Within DD-RSH-CAM, orthorhombic β-lithium aluminium oxide is found to have a calculated VBM–CBM gap of 9.43 eV.
potassium indium double tungstate (KInW2O8) (#164) was studied in HSE06, where its calculated VBM–CBM gap equals 6.28 eV.
LaBN2 (#36) was studied in r2SCAN+rVV10, where its calculated VBM–CBM gap equals 2.36 eV.
CdGa4As2Se4 (#21) was studied in DD-r2SCANH with spin-orbit coupling, where its calculated VBM–CBM gap equals 1.67 eV.
Within DD-RSH-CAM with spin-orbit coupling, InGeSiP (#26) is found to have a calculated VBM–CBM gap of 1.21 eV.
ZnGa4P4S (Imm2) was studied in HSE06, where its calculated VBM–CBM gap equals 2.48 eV.
Within r2SCAN, Ga3O4 (C2/m) is found to have a calculated VBM–CBM gap of 2.80 eV.
GeSiSe3 (#74) was studied in r2SCAN, where its calculated VBM–CBM gap equals 0.00 eV.
Within DD-RSH-CAM with spin-orbit coupling, Cs6Ni3As2P4 (#63) is found to have a calculated VBM–CBM gap of 2.17 eV.
the lanthanum silver indium selenide La3AgIn2Se8 (#122) was studied in r2SCANh, where its calculated VBM–CBM gap equals 2.78 eV.
Within HSE06, Li2Sn(OH)6·2H2O (#14) is found to have a calculated VBM–CBM gap of 6.33 eV.
Within PBE0, Sr2Br3F13 (#2) is found to have a calculated VBM–CBM gap of 6.12 eV.
Within HSE06, rock-salt GaN (Fm-3m) is found to have a calculated VBM–CBM gap of 1.90 eV. As measured, GaN (hexagonal, P63mc) has a band gap of 3.44 eV (298 K).
CoFeO2(OH)2 (#12) was studied in HSE06, where its calculated VBM–CBM gap equals 2.68 eV.
Ge3Te5S (#9) was studied in HSE06, where its calculated VBM–CBM gap equals 1.43 eV.
Pb2TiGeO6 (#99) was studied in HSE06, where its calculated VBM–CBM gap equals 1.23 eV.
Within r2SCAN, Hf7Ge2N10 (#164) is found to have a calculated VBM–CBM gap of 0.00 eV.
Mo2SiSe2S4 (#12) was studied in G0W0 with spin-orbit coupling, where its calculated VBM–CBM gap equals 1.06 eV.
CsBa2NiO4 (P4/mbm) was studied in r2SCAN+U, where its calculated VBM–CBM gap equals 1.36 eV.
Within HSE06, NaY2RuIrH12 (#160) is found to have a calculated VBM–CBM gap of 3.65 eV.
MgCdI4 (R-3m) was studied in HSE06+D3, where its calculated VBM–CBM gap equals 3.31 eV.
Within r2SCAN, CmO2 (Fm-3m) is found to have a calculated VBM–CBM gap of 0.00 eV.
Within HSE06, the hafnium tin sulfide HfSn6S8 (#225) is found to have a calculated VBM–CBM gap of 0.64 eV.
Within HSE06+D3, the lithium aluminum germanide LiAlGe3 (#62) is found to have a calculated VBM–CBM gap of 0.00 eV.
MgAlPS (#160) was studied in DD-RSH-CAM, where its calculated VBM–CBM gap equals 3.45 eV.
Within r2SCAN, the calcium antimonide Ca2Sb (#139) is found to have a calculated VBM–CBM gap of 0.10 eV.
Within r2SCAN, BaSrHgGe (Imma) is found to have a calculated VBM–CBM gap of 0.00 eV.
lead pyroantimonate (Pb2Sb2O7) (#109) was studied in HSE06, where its calculated VBM–CBM gap equals 0.00 eV.
Within HSE06, the indium gallium aluminum nitride InGa12AlN14 (#143) is found to have a calculated VBM–CBM gap of 3.08 eV.
Within HSE06, In7Sb3Te6 (#22) is found to have a calculated VBM–CBM gap of 0.75 eV.
Within HSE06+D3, titanium(II) bromide (TiBr2) (#194) is found to have a calculated VBM–CBM gap of 1.75 eV.
the zinc tungsten nitride ZnWN2 (#186) was studied in HSE06, where its calculated VBM–CBM gap equals 0.32 eV.